DFT results

amorphous SiO2 with 4.1 OH groups/nm², surface O atom (bonded to Si, and to Al of the adsorbate; 2.2 Å below the adsorbate-free surface's top heavy atom) beside reacted AlMe3 (split into C2H6Al (on O) and CH3 (on Si)), surface coverage 0.69 nm⁻² by r2SCAN ΔSCF on r2SCAN+rVV10 geometries (remark: its lab check passed, but had no case like this; one small patch, and a learned potential made the glass; the surface is metastable, as it has a lower form; other products may be lower) => O 1s BE (vs. E_vac of the adsorbate-free surface, one-point calibration to experiment) 536.61 eV, oxygen 1s core-electron binding energy shift (ΔCEBE) from the same level in the substrate -1.60 eV, initial-state contribution to the O 1s core-level shift relative to the substrate peak -1.42 eV, O 1s final-state shift vs. the substrate line -0.18 eV
Mo_Ni substitutional defect at the (110) twin boundary in MnP-type NiSi, solute coverage of one atom per 0.68 nm² by PBEsol (remark: not checked against measurements) => minimum segregation energy over all sites, relative to a substitutional site in bulk NiSi (negative if bound) -0.41 eV
B-Ta2O5 in No. 15, silicon atom occupying an oxygen lattice site, Wyckoff 4e, CN = 2 (Ta), ⟨d⟩ = 1.91 Å, μ = μ(pure element) for each species by HSE06 (remark: not converged with the cell's size; not checked against measurements) => energy of formation for net charge +1 with the electron chemical potential at the VBM 3.42 eV
Pt in No. 225, free-standing (111) slab, 0.9 nm thick,, 4 monolayers by PBEsol => optimized spacing between layers 1 and 2, counted from the top surface 2.265 Å, optimized spacing between layers 2 and 3, counted from the top surface 2.239 Å, optimized spacing between layers 3 and 4, counted from the top surface 2.265 Å
TiN in Fm-3m, in biaxial tension in (111), equal strains in the plane, free along its normal by PBEsol (remark: past the first instability in r2SCAN) => average biaxial true stress at 19% equibiaxial strain 53.7 GPa, average biaxial true stress at 20% equibiaxial strain 37.8 GPa
InGaZnO4 in P2/m, Li on Zn's site next to Sn on Ga's site, Ga and Zn ordered in rows, charge 0, atom: Sn with 5 O at 1.97 to 2.08 Å, part of the defect by r2SCAN ΔSCF (remark: such values missed their lab check, which had only other elements) => ΔEB(Sn 3d) relative to Sn_Ga (q = +1) -0.47 eV, initial-state contribution to the Sn 3d core-level shift relative to substitutional Sn on the Ga site in charge state +1 -0.49 eV, Sn 3d XPS shift due to final-state effects (referenced to tin substituting for gallium in the +1 charge state) 0.02 eV
porous methylated silica glass (SiCOH) containing two CH3 groups per three Si (modeled by Si27C18O45H54), one H2 molecule, most stable location in one simulation box, center-to-nearest-atom distance in undisturbed glass: 2.78 Å, shortest H···H contact: 2.68 Å by PBE0-D3(BJ) on r2SCAN+rVV10 geometries (remark: not checked against measurements; the glass is a bond-switching model) => binding energy of the dissolved species in the host (free gas as zero, negative if bound) -0.12 eV
protonolysis reaction GeCl4(g) + HCOOH(g) → GeCl3OCHO(g) + HCl(g) by PBE0-D3(BJ)//ωB97X-D3(BJ) (remark: the same calculation in ωB97M-V missed its lab check on activation energies) => 298 K activation enthalpy for the singlet channel measured from the separated-reactant asymptote 65.3 kJ mol⁻¹